Simulation summary

an O vacancy with added F near the interface of amorphous HfO2 on amorphous In3GaZn2O8, 0.5 Å into the amorphous In3GaZn2O8 from interface 2
functional: r2SCAN meta-GGA
remark: one site in one model; shallow levels aren't counted
charge state stable throughout the band gap of amorphous In<sub>3</sub>GaZn<sub>2</sub>O<sub>8</sub>: 1 e

an O vacancy near the interface of amorphous Al2O3 on amorphous In3GaZn2O8, 5.2 Å into the amorphous Al2O3 from interface 1
functional: HSE06 hybrid DFT
remark: one site in one model; shallow levels aren't counted; a nearby site is lower; a lower state of another sort isn't counted; a lower structure may be missing
charge state stable throughout the band gap of amorphous In<sub>3</sub>GaZn<sub>2</sub>O<sub>8</sub>: 2 e